Calculated properties

## a-SiO2 with an OH site density of 4.1 sites/nm², reaction PH3 → PH2* + H* (with the H going to the surface's O, opening one of the surface's Si-O bonds), surface cell area 1.45 nm²
ωB97M-V//r²SCAN+rVV10 results
remark: r2SCAN+rVV10 missed its lab check on barriers; one patch of a glass that a learned potential made; the slab has a lower form
ΔE‡ (from the adsorbed state): 2.56 eV
transition-state energy referenced to the reactants at infinite separation: 2.10 eV

## (2×1)-reconstructed Si(100) carrying one H on every dimer atom, etch step (*Si)2(*SiH)SiH + NH3(g) → (*Si)(*SiH)SiH(NH2) + *SiH (NH3 breaking the Si-Si back bond), 1.18 nm² supercell
r²SCAN+rVV10 results
remark: this method missed its lab check on barriers; a higher saddle may lie on the way
ΔE‡ relative to the adsorbed state: 1.47 eV
energy of the TS referenced to the separated reactants: 1.22 eV
energy barrier for the back reaction: 0.93 eV
overall barrier height, max(Ej − Ei) for state j after state i: 1.47 eV